Calculated properties

| formula | system | functional | remark | result |
|---|---|---|---|---|
| 180° wall between polar domains on the (314̄0) plane of wurtzite BeO | IDB*-type boundary kinked every 3½ cells, advancing by displacement of its kinks | r2SCAN+rVV10 | not checked against measurements | E_DW 253.3 mJ/m²; Peierls energy barrier for one-step translation of the whole domain wall 143.5 mJ/m²; depinning field for rigid motion of the whole domain wall at 0 K 33 MV/cm; polarization change across the domain wall 248.6 μC cm⁻² |
| 180° wall between polar domains on the (112̄0) plane of wurtzite Al₀.₅₀₀Ga₀.₅₀₀N | armchair inversion domain boundary, single random configuration of 240 sites | r2SCAN+rVV10 | not checked against measurements | E_DW 355 mJ/m²; average barrier to domain-wall displacement by one step with the wall constrained to stay planar 330 mJ/m² |
| 180° (101̄0) wall in R3c-structured LiTaO₃ | X-wall configuration, biaxial strain η = -2% in the plane perpendicular to the spontaneous polarization | PBEsol | not checked against measurements | E_DW 92.1 mJ/m²; Peierls energy barrier for one-step translation of the whole domain wall 20.0 mJ/m²; polarization change across the domain wall 127.9 μC cm⁻² |
| the head-to-tail 90° domain wall on (011) in polar orthorhombic (Pca21) ZrO2 | a twin that exchanges b and c, by the operation (a,c,b) | PBEsol | not checked against measurements | E_DW 253.4 mJ/m²; barrier for the whole wall to move one step, with oxygen staying in its cation tetrahedron 8.5 mJ/m²; change of P across the DW, with O remaining inside its cation tetrahedron 77.1 μC cm⁻² |
| 180° domain wall on (100) in polar orthorhombic (Pca21) Hf₀.₅Zr₀.₅O₂ | with the tetragonal pattern kept and the polar layers in register, cations ordered in planes that alternate along c, at -1% biaxial strain across the polar axis | PBEsol | not checked against measurements | E_DW 237.2 mJ/m²; barrier for the whole wall to move one step, with oxygen staying in its cation tetrahedron 95.5 mJ/m²; change of P across the DW, with O remaining inside its cation tetrahedron 115.0 μC cm⁻² |
| 180° wall between polar domains on the (112̄0) plane of wurtzite Al₀.₈₃₃Sc₀.₀₈₃Y₀.₀₈₃N | armchair inversion domain boundary, single random configuration of 240 sites | r2SCAN+rVV10 | not checked against measurements | E_DW 251 mJ/m²; average barrier to domain-wall displacement by one step with the wall constrained to stay planar 236 mJ/m² |
| the 180° domain wall on (31-40) in wurtzite CdSe | an IDB* with a kink every 3½ cells, whose step moves those kinks | HSE06 on r2SCAN+rVV10 geometries | not checked against measurements | E_DW 97.2 mJ/m²; Peierls energy barrier for one-step translation of the whole domain wall 44.0 mJ/m² |
| the 180° domain wall on (10-10) in wurtzite Al0.833Zn0.083Ti0.083N | the zigzag inversion boundary IDB*, one random arrangement of 216 sites | HSE06 on r2SCAN+rVV10 geometries | not checked against measurements | E_DW 223 mJ/m²; average barrier to domain-wall displacement by one step with the wall constrained to stay planar 390 mJ/m² |
| 180° wall between polar domains on the (112̄0) plane of wurtzite Zn₀.₈₃₃Cd₀.₁₆₇O | armchair inversion domain boundary, single random configuration of 240 sites | HSE06 on r2SCAN+rVV10 geometries | not checked against measurements | E_DW 152 mJ/m²; average barrier to domain-wall displacement by one step with the wall constrained to stay planar 133 mJ/m² |
| the 180° domain wall on (31-40) in wurtzite ZnS | an IDB* with a kink every 3½ cells, whose step moves those kinks, at -2% biaxial strain across the polar axis | LDA on r2SCAN+rVV10 geometries | not checked against measurements | E_DW 233 mJ/m²; Peierls energy barrier for one-step translation of the whole domain wall 84.3 mJ/m² |
| 180° wall between polar domains on the (112̄0) plane of wurtzite ZnO | armchair polarity inversion boundary | r2SCAN+rVV10 | not checked against measurements | E_DW 212.7 mJ/m²; Peierls energy barrier for one-step translation of the whole domain wall 134.1 mJ/m²; depinning field for rigid motion of the whole domain wall at 0 K 16 MV/cm; polarization change across the domain wall 170.3 μC cm⁻² |
| the 180° domain wall on (100) in tetragonal KNbO3 | at -2% biaxial strain across the polar axis | HSE06 on r2SCAN+rVV10 geometries | not checked against measurements | E_DW 24.9 mJ/m² |
| 180° domain wall on (010) in polar orthorhombic (Pca21) Hf₀.₂₅₀Zr₀.₇₅₀O₂ | tetragonal component conserved, polar layers matched across the boundary, one sample of random alloy disorder on 216 sites | PBEsol on r2SCAN+rVV10 geometries | not checked against measurements | E_DW 319 mJ/m²; mean barrier for the wall to move one step, held flat (with oxygen staying in its cation tetrahedron) 26 mJ/m² |
| 180° domain wall on (010) in polar orthorhombic (Pca21) HfO₂ | with the tetragonal pattern reversed and the polar layers in register, which is locally Pbca, strained across the polar axis by 0% along a and -3% along b | LDA on r2SCAN+rVV10 geometries | not checked against measurements | E_DW -79.9 mJ/m²; collective domain-wall motion barrier (one step, O crossing the cation plane) 197.1 mJ/m² |
| the 180° domain wall on (10-10) in wurtzite CuBr | the zigzag inversion boundary IDB* | PBEsol | not checked against measurements; a lower form on the path isn't counted | E_DW -56.3 mJ/m²; Peierls energy barrier for one-step translation of the whole domain wall 90.8 mJ/m² |
| the 180° domain wall on (10-10) in wurtzite Al0.583Y0.417N | the zigzag inversion boundary IDB*, one random arrangement of 216 sites | LDA on r2SCAN+rVV10 geometries | not checked against measurements; the walls aren't all flat | E_DW 98 mJ/m²; average barrier to domain-wall displacement by one step with the wall constrained to stay planar 240 mJ/m² |
| the 180° domain wall on (21-30) in wurtzite Ga0.870Sc0.130N | an IDB* with a kink every 2½ cells, whose step moves those kinks, one random arrangement of 216 sites | LDA on r2SCAN+rVV10 geometries | not checked against measurements | E_DW 309 mJ/m² |
| 180° wall between polar domains on the (112̄0) plane of wurtzite Al₀.₅₀₀Sc₀.₂₅₀Y₀.₂₅₀N | armchair inversion domain boundary, single random configuration of 240 sites | r2SCAN+rVV10 | not checked against measurements | E_DW 171 mJ/m²; average barrier to domain-wall displacement by one step with the wall constrained to stay planar 127 mJ/m² |
| the 180° domain wall on (11-20) in wurtzite Al0.250Ga0.750N | the armchair inversion boundary, one random arrangement of 240 sites | r2SCAN on r2SCAN+rVV10 geometries | not checked against measurements | E_DW 362 mJ/m²; average barrier to domain-wall displacement by one step with the wall constrained to stay planar 341 mJ/m² |
| 180° wall between polar domains on the (112̄0) plane of wurtzite Al₀.₅₈₃Sc₀.₄₁₇N | armchair inversion domain boundary, single random configuration of 240 sites | HSE06 on r2SCAN+rVV10 geometries | not checked against measurements | E_DW 172 mJ/m²; average barrier to domain-wall displacement by one step with the wall constrained to stay planar 136 mJ/m² |
| 180° wall between polar domains on the (213̄0) plane of wurtzite CdS | IDB*-type boundary kinked every 2½ cells, advancing by displacement of its kinks | r2SCAN | not checked against measurements | E_DW 118.6 mJ/m²; Peierls energy barrier for one-step translation of the whole domain wall 61.8 mJ/m²; polarization change across the domain wall 104.7 μC cm⁻² |
| the 180° domain wall on (21-30) in wurtzite AlN | an IDB* with a kink every 2½ cells, whose step moves those kinks, at +2% biaxial strain across the polar axis | r2SCAN | not checked against measurements | E_DW 251.8 mJ/m²; Peierls energy barrier for one-step translation of the whole domain wall 163.6 mJ/m²; polarization change across the domain wall 251.0 μC cm⁻² |
| 180° ferroelectric domain wall on (110) in tetragonal PbTiO₃ | held at its room-temperature lattice | HSE06 on r2SCAN+rVV10 geometries | not checked against measurements | E_DW 186.8 mJ/m² |
| 180° wall between polar domains on the (101̄0) plane of wurtzite Al₀.₅₀₀Ga₀.₅₀₀N | zigzag IDB*, single disorder realization, 216 sites | r2SCAN+rVV10 | not checked against measurements | E_DW 307 mJ/m²; average barrier to domain-wall displacement by one step with the wall constrained to stay planar 554 mJ/m² |